First-principles data

[DFT-r2SCAN] TaNb3P4 in Pmm2, no. 25, -1.2% (010) biaxial strain: E(ε) − E(0) = 5.137 meV/atom, direction-averaged in-plane stress σ_ip (positive for tension) = -4.224 GPa
[MACE-MPA-0 (machine-learned potential)] BaCl2 in Pnma, -2.25% biaxial strain in the (100) plane, other dimensions held: E(ε) − E(0) = 6.403 meV/atom, direction-averaged in-plane stress σ_ip (positive for tension) = -1.593 GPa
[PET-OMAD-S (machine-learned potential)] Cs2Sn2Cl3Br3 in Pmm2, no. 25, -2.4% (001) biaxial strain: E(ε) − E(0) = 5.055 meV/atom, direction-averaged in-plane stress σ_ip (positive for tension) = -0.956 GPa
[DFT-r2SCAN] zinc-blende HgSe in F-43m, no. 216, +0.75% (001) biaxial strain: E(ε) − E(0) = 0.305 meV/atom, direction-averaged in-plane stress σ_ip (positive for tension) = 0.239 GPa
[SevenNet-0 (machine-learned potential)] ZrMo3N4 in P-3m1, +1.12% shear strain between [1-100] and [0001]: E(ε) − E(0) = 0.440 meV/atom, shear stress τ = 1.181 GPa
[DFT (LDA)] TiVCo2Si2 in P21/m, no. 11, +2% (001) biaxial strain, out-of-plane dimension fixed: E(ε) − E(0) = 13.88 meV/atom, direction-averaged in-plane stress σ_ip (positive for tension) = 9.024 GPa
[PET-OMat-S (machine-learned potential)] PtSSe, 2D form, biaxial strain ε_∥ = +2%: E(ε) − E(0) = 8.398 meV/atom, mean in-plane 2D stress (positive = tensile) = 1.667 N/m
[rigid-ion Morse (force field)] Ba2SrTi3O9 in Pmm2, +1% uniaxial strain along [100] (remark: doubtful): E(ε) − E(0) = 0.537 meV/atom, longitudinal stress in uniaxial tension (+) or compression (−) = 1.353 GPa
[DFT-PBE] Sc3InAlN5 in Imm2, +1.5% biaxial strain in the (001) plane: E(ε) − E(0) = 6.539 meV/atom, direction-averaged in-plane stress σ_ip (positive for tension) = 6.270 GPa
[PET-OMAD-S (machine-learned potential)] Li4AgCl5 in R-3m, no. 166, +2% uniaxial deformation along [11-20], cell otherwise fixed: E(ε) − E(0) = 1.151 meV/atom, longitudinal stress in uniaxial tension (+) or compression (−) = 1.054 GPa
[DFT-PBEsol] Hf2Sn2S7Se in Cm, no. 8, -1% (001) biaxial strain: E(ε) − E(0) = 1.593 meV/atom, direction-averaged in-plane stress σ_ip (positive for tension) = -1.034 GPa
[DFT-PBE] Ba3SnO4, 2D form, uniaxial strain ε_xx = +2%, x ∥ shortest lattice vector: E(ε) − E(0) = 1.340 meV/atom, 2D uniaxial stress σ (positive in tension) = 0.485 N/m
[PET-OMat-S (machine-learned potential)] HfZr5N6 in Pmmm, no. 47, strained +1.8% in shear between [010] and [100]: E(ε) − E(0) = 1.229 meV/atom, shear stress τ = 1.817 GPa
[PET-OMat-S (machine-learned potential)] Ge3Si3N8 in R-3m, no. 166, +3.6% uniaxial deformation along [1-100], cell otherwise fixed: E(ε) − E(0) = 20.13 meV/atom, longitudinal stress in uniaxial tension (+) or compression (−) = 18.45 GPa
[RPBE] vacancy-ordered double perovskite Cs2HfI6, +2% (110) biaxial strain: E(ε) − E(0) = 0.907 meV/atom, direction-averaged in-plane stress σ_ip (positive for tension) = 0.137 GPa
[DFT-PBEsol] KLiTe in P4/nmm, no. 129, -2% (001) biaxial strain: E(ε) − E(0) = 2.826 meV/atom, direction-averaged in-plane stress σ_ip (positive for tension) = -0.805 GPa